[ωB97M-V/SMD//B3LYP-D4] the aqueous cleavage of the Si-N bond of Si(CH3)3-NHSiH3 (a cluster model of SiCN) by water (helped by H3PO4), 3 further explicit waters, etchant at 1 mol/L, an alternative to the lowest path found, associative path (remark: this method missed its lab check; ωB97M-V's Si-N barriers are far below those from measured etch rates): largest free energy barrier at 25 °C measured from the reactants or any preceding minimum = 49.7 kJ/mol